With PET-OMAD-S (machine-learned potential), we obtain for ScZrV2As2 in I4mm an atomic volume of 16.1 Å3/atom.
Calculations on ytterbium platinum silicide (YbPt2Si2) in I4/mmm with GGA-PBEsol yield a frequency of the lowest Γ-point optical mode (negative values denote imaginary frequencies) of 77.92 1/cm.
Calculations on cobalt gallium fluoride (CoGaF6) in R-3 with GGA-PBEsol yield a frequency of the lowest Γ-point optical mode (negative values denote imaginary frequencies) of 123.1 1/cm.
Calculations on Li2PbGeSe4 in I-42m with GGA-PBEsol yield a hole effective mass mh* harmonically averaged over directions of 0.495 m₀, a Hill-averaged shear modulus GH of 17.51 GPa, a Hill-averaged Young's modulus of 45.81 GPa, an elastic tensor component C11 of 71.12 GPa and an elastic tensor component C12 of 27.88 GPa.
With HSE, we obtain for NiAs-type SnCu ([0001], [11-20] shear strain component = +3%) a calculated band gap of 0.00 eV.
Calculations on ordered Mg0.25Zn0.75O in R-3m (pressure: 4 GPa) with r²SCAN yield a relative change in volume ΔV/V0 of -2.047 %.
With HSE, we obtain for KRhSe2 in R3m a calculated band gap of 1.77 eV.
With HSE, we obtain for titanium platinum nickel germanide (Ti2PtNiGe2) in R3m a calculated lowest direct band-gap energy E_dir of 1.684 eV.
With rVV10+SOC, we obtain for tin nickel fluoride (Sn2NiF6) in P-3 a total magnetic moment per atom of 0.22 μB/atom.
Calculations on AgHg2InTe2Se2 in Fmm2 with MS0 yield a calculated band gap of 0.00 eV.
With HSE, we obtain for Ga5AlP4Sb2 in Pmm2 (+1.5% biaxial strain in the (001) plane) a calculated band gap of 1.04 eV.
Calculations on In5AlAs3Bi3 in P3m1 (uniaxially strained by -3% along [11-20]) with r²SCAN yield a calculated band gap of 0.00 eV.
Calculations on MgScCo2Ni2 intermetallic in Imm2 with vdW-DF2 (remark: doubtful: it includes the strain energy of another functional's geometry) yield a ΔH_mix relative to MgScNi4 (F-43m) and MgScCo4 (F-43m) of 15.52 meV/atom.
Calculations on BaCa3P4As4 in Cm with HSE (remark: doubtful: it includes the strain energy of another functional's geometry) yield an E_form of -0.74 eV atom⁻¹.
With OFR2, we obtain for TiZrCrRu intermetallic in P4mm a DOS within ~0.2 eV of EF of 0.852 states/eV per atom, a ⟨vF⟩ of 3.432 10⁵ m/s, a spin polarization near the Fermi level of -65.48 % and a maximum local spin moment of 1.823 Bohr magnetons.
Calculations on ordered Sc0.2Ga0.4Al0.4N in R3m with GGA-PBEsol (remark: without LO-TO splitting) yield a highest phonon wavenumber at q = 0 (without LO–TO splitting) of 782 1/cm.